Simulation summary

- low-density a-InGaZnO4 model with ρ = 5.24 g·cm⁻³, O atom (bonded to 1 In, 1 Ga and 2 Zn at 1.80 to 2.30 Å), sample 6, generated by quenching, no defect introduced: LAK on r2SCAN geometries (remark: such values missed their lab check; a learned potential made the glass) ¹⁷O QCC (C_Q) 3.40 MHz